First-principles data

At the a learned potential, on a structure that the potential relaxed and DFT didn't level, BeRuSc<sub>2</sub> (Fm-3m) shows a MLIP-relaxed volume (no DFT relaxation) of 16.10 Å³/atom, a ΔE<sub>f</sub> with both energy and relaxation from an ML potential instead of DFT of -0.340 eV/atom and a ΔE<sub>MLIP</sub> vs. competing phases (MLIP-relaxed, not DFT-relaxed) of 70 meV atom⁻¹.